DFT results

rhombohedral LaAlO3 in R-3c, F migration by the vacancy mechanism, path: the lowest for long-range travel, on O's site, paired with a vacancy of O, charge +3; DFT (PBEsol) (remark: rough, as the host's stress is far from linear; the pair may not be bound; a rival form or path lies close; an unconfirmed saddle; not checked against measurements); migration volume (positive if pressure raises the barrier): 4.6 Å³; slope of the migration barrier with tensile biaxial strain in the (001) plane: -70 meV/%; slope of the migration barrier with tensile strain under uniaxial stress along [100] (minimum over orientations): -45 meV/%; slope of the migration barrier with tensile strain under uniaxial stress along [100] (maximum over orientations): 13 meV/%
cubic Ni (nickel) in Fm$\bar{3}$m, no. 225, diffusion of nickel-site tungsten via nickel vacancies, path: the lowest for long-range travel; RPBE (remark: this method missed its lab check); migration volume (positive if pressure raises the barrier): -0.6 Å³; slope of the migration barrier with tensile biaxial strain in the (111) plane (minimum over orientations): -6 meV/%; slope of the migration barrier with tensile biaxial strain in the (111) plane (maximum over orientations): 24 meV/%; slope of the migration barrier with tensile strain under uniaxial stress along [100] (minimum over orientations): -77 meV/%; slope of the migration barrier with tensile strain under uniaxial stress along [100] (maximum over orientations): 42 meV/%
Au in Fm-3m, Nb migration by the vacancy mechanism, path: the lowest for long-range travel, on Au's site, paired with a vacancy of Au; DFT (PBEsol) (remark: this method missed its lab check); migration volume (positive if pressure raises the barrier): 2.8 Å³; slope of the migration barrier with tensile biaxial strain in the (111) plane (minimum over orientations): -23 meV/%; slope of the migration barrier with tensile biaxial strain in the (111) plane (maximum over orientations): -16 meV/%; slope of the migration barrier with tensile strain under uniaxial stress along [100] (minimum over orientations): -70 meV/%; slope of the migration barrier with tensile strain under uniaxial stress along [100] (maximum over orientations): 32 meV/%
cubic CaF$_{2}$ (calcium difluoride) in Fm$\bar{3}$m, no. 225, tin interstitial migration, path: the lowest for long-range travel, charge +2; DFT (PBEsol) (remark: depends on the cell's size; a rival form or path lies close; not checked against measurements); migration volume (positive if pressure raises the barrier): 4.9 Å³; slope of the migration barrier with tensile biaxial strain in the (001) plane: -38 meV/%; slope of the migration barrier with tensile strain under uniaxial stress along [110] (minimum over orientations): -49 meV/%; slope of the migration barrier with tensile strain under uniaxial stress along [110] (maximum over orientations): 30 meV/%
tetragonal ZrSiO$_{4}$ (zirconium orthosilicate) in I4$_{1}$/amd, no. 141, boron interstitial migration, path: the lowest for long-range travel, charge -1; HSE06 hybrid DFT (remark: a rival form or path lies close; not checked against measurements); migration volume (positive if pressure raises the barrier): -3.9 Å³; slope of the migration barrier with tensile biaxial strain in the (001) plane: 64 meV/%; slope of the migration barrier with tensile strain under uniaxial stress along [100] (minimum over orientations): 4 meV/%; slope of the migration barrier with tensile strain under uniaxial stress along [100] (maximum over orientations): 57 meV/%
cubic Y2O3 in Ia-3, Cl migration by the interstitial mechanism, path: the lowest for long-range travel, charge +1; r2SCAN meta-GGA (remark: a rival form or path lies close; not checked against measurements); migration volume (positive if pressure raises the barrier): -1.7 Å³; slope of the migration barrier with tensile biaxial strain in the (001) plane (minimum over orientations): -13 meV/%; slope of the migration barrier with tensile biaxial strain in the (001) plane (maximum over orientations): 49 meV/%; slope of the migration barrier with tensile strain under uniaxial stress along [110] (minimum over orientations): -30 meV/%; slope of the migration barrier with tensile strain under uniaxial stress along [110] (maximum over orientations): 60 meV/%
zinc blende carborundum, vanadium interstitial migration, path: the lowest for long-range travel, charge +2; DFT (PBEsol) (remark: a change of spin could lower the barrier; a rival form or path lies close; not checked against measurements); migration volume (positive if pressure raises the barrier): 2.2 Å³; slope of the migration barrier with tensile biaxial strain in the (001) plane (minimum over orientations): -121 meV/%; slope of the migration barrier with tensile biaxial strain in the (001) plane (maximum over orientations): 26 meV/%; slope of the migration barrier with tensile strain under uniaxial stress along [110] (minimum over orientations): -132 meV/%; slope of the migration barrier with tensile strain under uniaxial stress along [110] (maximum over orientations): 107 meV/%